Computed values

crystal	symmetry	method	remark	result
BiTaP4O14	P2_1/c, no. 14	r2SCAN	-	distance to the next valence band 0.00 eV
BaNiCuSb2	I-4m2	r2SCAN	-	permittivity at 633 nm (ε1) -0.94; permittivity at 633 nm (ε2) 10
AlInZn	Pm, no. 6	r2SCAN	-	unscreened plasma energy of free electrons 6.97 eV; least unscreened plasma energy over polarisations 5.97 eV; lowest plasmon 12.33 eV; plasmonic quality −ε1/ε2 at 633 nm 0.75; sunlight absorbed by an opaque piece 21 %; daylight through a 10 nm film 10 %
Bi2S3O12	R-3c, no. 167	r2SCAN+SOC	-	valence spin splitting 0.00 meV; valence spin splitting coefficient α 0.00 eV Å; conduction spin splitting 0.00 meV; conduction spin splitting coefficient α 0.00 eV Å
Sn2Ni2Y	I4/mmm, no. 139	r2SCAN	-	interband ε2 (0.5 eV) 42; interband ε2 (0.75 eV) 26; interband ε2 (1 eV) 13; interband ε2 (1.25 eV) 13; interband ε2 (1.5 eV) 10; interband ε2 (2 eV) 9.2
CePI	C2/m, no. 12	r2SCAN+rVV10	-	sizes of spin moments (with spin-orbit coupling, Ce) 0.98 μB
Hf2ScCa3P6	C2/m, no. 12	r2SCAN	-	states at the Fermi level per eV per atom of its element (Ca 3d) 0.095; states at the Fermi level per eV per atom of its element (Sc 3d) 0.10; states at the Fermi level per eV per atom of its element (Hf 5d) 0.10; states at the Fermi level per eV per atom of its element (P 3p) 0.32
VNi6Zn	P4/mmm	r2SCAN	-	interband ε2 (0.5 eV) 43; interband ε2 (0.75 eV) 86; interband ε2 (1 eV) 66; interband ε2 (1.25 eV) 60; interband ε2 (1.5 eV) 73; interband ε2 (2 eV) 37
PuMnKCl6	P-31c, no. 163	r2SCAN+U	-	energy of formation -2.1 eV per atom
Ti3CS3	P2_1/m, no. 11	r2SCAN	-	elastic constant (C46) -3.6 GPa
Ag5Ca2	Ibam, no. 72	r2SCAN	-	nearest neighbours (Ag–Ag) 2.81 Å; nearest neighbours (Ca–Ag) 3.07 Å
ZnScLa2	Imm2, no. 44	r2SCAN	metallic, and in good metals electrons carry most of the heat	bulk over shear modulus 1.60; longitudinal sound speed 3.56 km/s; transverse sound speed 2.08 km/s; mean sound speed 2.31 km/s; Debye temperature 225 K; minimum lattice thermal conductivity 0.46 W/(m K)
Zn3IrCa2	R-3m, no. 166	r2SCAN	-	plasma frequency 4.36 eV; rms Fermi velocity 4.75 ×10⁵ m/s; resistivity times mean free path 13.0 ×10⁻¹⁶ Ω m²; lowest plasma frequency 4.18 eV; highest plasma frequency 4.44 eV; resistivity times mean free path along best axis 12.5 ×10⁻¹⁶ Ω m²
Sr3Cu2Cd2P4	P-3m1	r2SCAN	-	mean Bader basin volume (Sr) 18.5 Å³; mean Bader basin volume (Cu) 17.5 Å³; mean Bader basin volume (Cd) 20.0 Å³; mean Bader basin volume (P) 28.2 Å³
MnK2H5	P4/mmm, no. 123	r2SCAN shifted to the HSE06 gap	-	refractive index at 589 nm (across c) 1.77; refractive index at 589 nm (along c) 2.15
Mn4Cu3GdO12	Im-3, no. 204	r2SCAN+U	-	field gradient Vzz (Gd) 0.00 ×10²¹ V/m²; field gradient Vzz (Cu) -9.58 ×10²¹ V/m²; field gradient's asymmetry (Cu) 0.24; quadrupole coupling size (Cu) 50.9 MHz; highest NQR line (Cu) 25.7 MHz; field gradient Vzz (Mn) -1.13 ×10²¹ V/m²